Calculated properties

r²SCAN+rVV10 on r²SCAN geometries gives the recoil ejection of N from the surface of AlN(0001) surface with OH on 75 % of the outermost Al atoms and H2O on the remaining 25 % (momentum imparted along the outward normal to N lying 2.87 Å below the uppermost atom and held to the surface by 4 N-Al bonds, 1.00 nm² surface cell at 0 K) (remark: not checked against measurements) a neutral N removal energy at frozen geometry of 11.52 eV.
PBE0-D3(BJ) on r²SCAN+rVV10 geometries predicts that one HCl molecule in vitreous GeSe2 (most favorable site in one cell, center to nearest glass atom 3.35 Å before insertion, shortest contact after insertion 2.35 Å for H–Se) (remark: not checked against measurements; a learned potential made the glass) has an energy of solution from the gas phase (negative if energetically favourable) of -0.39 eV.